First-principles data

wurtzite AlN, Pd_Al, charge +1, spin 1, about C3v symmetry; PBEsol on HSE06 geometries; total spin population on the Al atoms 0.11 electrons; total spin population on the N atoms 1.14 electrons; total spin population on the Pd atoms 0.76 electrons
α-Al2O3 (R-3c), Cl_O–F_O pair, charge +1, spin 1/2, about C1 symmetry; r²SCAN on HSE06 geometries (remark: this charge is never the stable one); total spin population on the Al atoms 0.53 electrons; total spin population on the Cl atoms 0.02 electrons; total spin population on the F atoms 0.15 electrons; total spin population on the O atoms 0.30 electrons